Calculations on CuMn₃F₈ in No. 12 with r2SCAN+U yield a theoretical least direct gap of 0.79 eV.